r2SCAN predicts that Si-alloyed polar Pca2₁ ZrO2 with Si on 6.25% of cation sites ((001) layer under equibiaxial strain of -2%, one Zr30Si2O64 special quasi-random cell, domain-wall-free switching with interchange of spacer and polar sublayers) (remark: the same calculation in r2SCAN+rVV10 missed its lab check; real films switch at far lower fields) has an intrinsic coercive field from the maximum slope of the switching path, forward of 6.9 MV/cm and an intrinsic coercive field from max. dE/dP along the path, backward switching of 9.9 MV/cm. transition-state theory on HSE06-D3(BJ)//r2SCAN+rVV10 gives the reaction O-[C4H12NSi]* + HfCp2Cl2 → O-Hf(C5H5)2Cl* + [C4H12NSi]Cl (HfCp2Cl2 = dichlorobis(cyclopentadienyl)hafnium) at a full inhibitor layer of bis(dimethylamino)dimethylsilane (bound by SiMe2(NMe2)2 + H* → SiC4H12N* + C2H7N; 2.1 per nm²), less one molecule per cell, on amorphous SiO2 with 4.1 OH per nm² (1.45 nm² cell, gas at 10 Pa) (remark: not checked against measurements; a spectator ligand has slipped on or left its metal; one patch of a glass that a learned potential made; the reference layer relaxed to a lower form; the slab has a lower form; with estimated vibrations) a log10 of the site-normalised net rate (s⁻¹) at 150 °C, parallel reactions not considered of -28.8, a log10 of the site-normalised net rate (s⁻¹) at 250 °C, parallel reactions not considered of -23.7 and a log10 of the site-normalised net rate (s⁻¹) at 350 °C, parallel reactions not considered of -20.2. HSE06 on r2SCAN+rVV10 geometries predicts that a 5-layer stack of MoS2 in AbA BcB CaC AcA CaC stacking (sites lettered from the bottom, anions in capitals) (remark: not checked against measurements) has a calculated VBM–CBM gap of 1.46 eV. HSE06 on r2SCAN+rVV10 geometries predicts that wurtzite GaN with Ti on 12.5% of the cation sites and compensating vacancies on 4.17% of the cation sites (stress-free, one quasi-random Ga40Ti6N48 cell, lowest unconstrained path found for polarization reversal in 48 formula units) has a calculated VBM–CBM gap (at the transition state) of 2.66 eV.